Calculated properties

[rigid-ion Morse (force field)] ScAlO3 [C2/m], -1.5% biaxial strain in the (001) plane: energy relative to the unstrained structure = 5.586 meV per atom, average in-plane normal stress (+ tensile, − compressive) = -5.899 GPa
[DFT (LDA)] 1T-HfSe2 [P-3m1], -1.5% biaxial strain in the (0001) plane: volume per atom = 22.8 Å³ per atom
[DFT-PBEsol] Pd3CoSi4 [Pm, #6], +2.4% biaxial strain in the (001) plane, other dimensions held: avg. NN distance rNN = 2.375 angstrom, d_min(Si–first shell) = 2.326 angstrom, longest Si bond length in the first coordination shell = 2.955 angstrom
[LAK] rutile HfO2 [P42/mnm, #136] (remark: doubtful: it includes the strain energy of another functional's geometry): E_form = -3.94 eV per atom [experiment: HfO2 (monoclinic, P21/c): formation enthalpy = -1144.7 kJ/mol, or -3.9547 eV/atom (298 K)]
[PW91] Zr2TaCo2Si3 [Cmc21], +1.6% biaxial strain in the (001) plane, other dimensions held: near-Fermi-level density of states (DOS, window half-width ≈ 0.4 eV) = 0.663 states/eV per atom
[DFT-PBE] GeSSe [P3m1] (remark: doubtful: it includes the strain energy of another functional's geometry): E_form = -0.14 eV per atom
[DFT-PBE] MnAgO2 [P63/mmc, #194] (remark: not the ground state): volume per atom = 12.7 Å³ per atom
[HSE06@PBE] GeSn2N4 [P21/m], +2% uniaxial strain along [001], other dimensions held: theoretical band-gap energy = 1.63 eV